First-principles data

With GGA-PBEsol, we obtain for a neutral S-on-Te antisite defect (S(Te)) (site 3 of 3) in ordered MoS₀.₇₅Se₀.₅Te₀.₇₅ [Pm] (24-atom cell, from the pure elements) (remark: doubtful: it includes the strain energy of another functional's geometry) a defect formation enthalpy ΔHf of -1.0 eV. Calculations on the (110) surface of CoCr₂Ge [F4̄3m] (4.0 Å film) with GGA-PBEsol (remark: doubtful) yield a workfunction of 4.5 eV. Calculations on the (112̄0) surface of GaNiPdBa [R3m] (4.3 Å film) with MGGAC yield a workfunction of 3.4 eV. Measurements on bulk InAgSe2 (chalcopyrite, I-42d) find a band gap of 1.2 eV (298 K). Calculations on the (010) surface of InAgSe₂ [Pna2₁] (4.3 Å film) with HSEsol yield a calculated energy gap of 2.5 eV. With r²SCAN, we obtain for Ag₅ZrMg₄ [P4/mmm] a formation enthalpy of -0.2 eV/atom. Calculations on a Pb substitutional on Ga (Pb(Ga)) (site 2 of 2) in Ga₄BaO₇ [Pmn2₁] (1 in 16) with GGA-PBEsol yield a substitutional energy of 3.5 eV. Calculations on a neutral Sr self-interstitial (Srᵢ) in WLuSr₂O₆ [C2/m] (30-atom cell) with r²SCAN yield a largest host-atom relaxation distance of 1.357 Å. Calculations on a neutral Pd-on-Ga antisite in MgPdGa [I4mm] (27-atom cell, from the pure elements) with GGA-PBEsol yield a defect formation enthalpy ΔHf of -0.2 eV. Calculations on Mn2Fe10Pt2CoNi [Imm2] with GGA-PBEsol yield a V/N of 12 Å³/atom. Calculations on Mg3LaY2Zn6In3 [C2] with r²SCAN yield a mass density of 5.824 g/cm³, a nearest-neighbor distance averaged over all atoms of 2.685 Å, an a of 6.099 Å, a b of 18.44 Å, a lattice constant c of 6.463 Å and a β angle of the conventional unit cell of 117.9 degrees. Calculations on a neutral Ni-on-Mn antisite in MnNi2Zn [Fm-3m] (32-atom cell) with r2SCAN+rVV10 yield a density of states within about 0.4 eV of the Fermi energy of 0.396 states/eV per atom, a spin polarization ratio near the Fermi energy of -17.46 %, a M_tot per cell of 36.37 μB and a largest on-site spin moment of 3.727 μB. With SevenNet-l3i5 (machine-learned potential), we obtain for Cs3F2Cl [P-3m1] a V/N of 33 Å³/atom. With PBEsol+D3(BJ), we obtain for Rb4CdP2 [R-3m] a conduction-band effective mass of 0.27 m_0. Calculations on a neutral O interstitial in Ba8RhPt3 [R-3m] (24-atom cell, from the pure elements) with MACE-MPA-0 (machine-learned potential) yield a defect formation enthalpy ΔHf of -3.8 eV. With HISS, we obtain for the (010) surface of Cu₂O₃ [Fdd2] (8.9 Å film) a calculated energy gap of 2.0 eV. With HSE, we obtain for a Zr substitutional on La (Zr(La)) in SnPdLa [Pnma] (1 in 8) a density of states within about 0.4 eV of the Fermi energy of 0.506 states/eV per atom. With r²SCAN, we obtain for Sb substituting for Si (site 2 of 4) in Mo3Si4C7 [R3m] (25% Sb) a density of states within about 0.4 eV of the Fermi energy of 0.375 states/eV per atom. Calculations on the (101̄0) surface of Zr₆CO₂ [P3̄1m] (19.5 Å film) with N12 yield a workfunction of 2.8 eV. Calculations on a neutral Au-on-Zn antisite (site 1 of 3) in Ba2Au3Zn4Ge [P-4m2] (30-atom cell) with GGA-PBEsol yield a density of states within about 0.4 eV of the Fermi energy of 0.448 states/eV per atom. With PET-OMat-S (machine-learned potential), we obtain for a Zn substitutional on Cu (Zn(Cu)) in SnCuLa₃S₇ [P6₃] (1 in 4) a substitutional energy of -0.2 eV. With r²SCAN, we obtain for the (010) surface of Ti₂HfSe [Cmcm] (14.6 Å film) a workfunction of 3.6 eV. Calculations on Al₃Fe₂Mn [P4/mmm] with r²SCAN (remark: doubtful: it relaxed to a cell whose proportions differ from the given one's by over 8%) yield a calculated energy gap of 0.0 eV. Calculations on Cu substituting for Ag in SrAg2GeS4 [I222] (1 in 8) with WC (remark: doubtful: it includes the strain energy of another functional's geometry) yield a substitutional energy of 0.0 eV. With r²SCAN, we obtain for the neutral Bi vacancy (V(Bi)) (site 2 of 2) in MnBi₂ZnO₆ [R3] (30-atom cell) a M_tot per cell of 6 μB and a largest on-site spin moment of 2.592 μB. With GGA-PBEsol, we obtain for GaAu₂PdSc₄ [R3̄m] a density of states within about 0.4 eV of the Fermi energy of 0.745 states/eV per atom. With rev-vdW-DF2, we obtain for Ru₅IrTa₂Si₄ [I4/mmm] a density of states within about 0.4 eV of the Fermi energy of 0.514 states/eV per atom and a formation energy referenced to the P4/mmm phases of TaRu₃Si₂ and TaIr₃Si₂ of -3.426 meV/atom. Calculations on the neutral La vacancy (V(La)) in Sn₃CuRh₄La₂ [P4̄m2] (30-atom cell) with GGA-PBEsol yield a density of states within about 0.4 eV of the Fermi energy of 0.558 states/eV per atom. Calculations on the neutral Ni vacancy (V(Ni)) in NiPdPtFe₅ [Pmm2] (32-atom cell, from the pure elements) with r²SCAN yield a defect formation enthalpy ΔHf of 1.7 eV. Calculations on the neutral Al vacancy (V(Al)) in AlBN₂ [P4̄m2] (32-atom cell) with mBJ (remark: doubtful) yield a M_tot per cell of 0.953 μB and a largest on-site spin moment of 0.370 μB. With r²SCAN, we obtain for a neutral Hf vacancy in HfCrFeAl [F-43m] (32-atom cell) (remark: doubtful) a M_tot per cell of 16 μB and a largest on-site spin moment of 3.179 μB. Calculations on the (101̄0) surface of Sn₃Pd₂RhY₃ [P6̄2m] (19.5 Å film) with DFT-LDA yield a workfunction of 3.1 eV. Calculations on the (110) surface of Ta2VFe [P4/mmm] (6.5 Å film) with r²SCAN yield a total magnetic moment per atom of 0.6 μ_B/atom.